Computed values

MoNb5N6 (P-62m) / DFT-PBEsol / formation energy: -1.16 eV per atom
TaSi2C3 (P3m1), +1% uniaxial deformation along [0001] / HSEsol / calculated band gap: 0.00 eV
SiCN2 (Pmn21), (001) plane strained biaxially by +3%, remaining dimensions unchanged / DFT-HSE06 / calculated smallest direct gap: 3.150 eV
Ga3AlPAs3 (Pmm2), biaxial ε_∥ = -1.5%, (001) plane / DD-r2SCANH / calculated band gap: 1.93 eV
Al2CO (I-42d), uniaxial strain ∥ [100]: +2%, transverse dimensions constant / DFT-PBEsol / energy relative to the unstrained cell: 2.613 meV/atom / uniaxial stress, positive in tension: 3.928 GPa
InAlBP3 (P3m1) / DFT-PBEsol / elastic constant C44: 38.38 GPa / Poisson's ratio (Hill average): 0.284 / Vickers hardness (empirical estimate): 6.631 GPa / longitudinal speed of sound in a polycrystal: 6.370 km/s / transverse speed of sound in a polycrystal: 3.496 km/s / elastic Debye temperature: 435.5 K
Pt2CuAl (Pmmm) / DFT-PBEsol / formation energy: -0.69 eV per atom
Ca2N2F (C2/c), biaxial ε_∥ = -1%, (001) plane / DFT-r2SCAN / density of states within about 0.2 eV of the Fermi level: 0.266 states/eV per atom / energy relative to the unstrained cell: 1.174 meV/atom / mean in-plane stress, positive in tension: -1.295 GPa
ZrTiSb2O (C2/m) / r2SCAN+D3(BJ) / density of states within about 0.2 eV of the Fermi level: 0.389 states/eV per atom
Al6P5As (Pmm2), using the Ga6P5As cell parameters / DD-RSH-CAM / calculated smallest direct gap: 2.237 eV
ZnYSn2 (P4/mmm) / DFT-r2SCAN / density: 7.003 g/cm³ / mean distance to the nearest neighbour: 3.176 Å / lattice constant a: 4.610 Å / lattice constant c: 4.370 Å / mean distance from the Zn site to its 12 nearest neighbours: 3.204 Å
SnPb2SiO8 (Cmmm) / evGW@r2SCAN / calculated smallest direct gap: 0.730 eV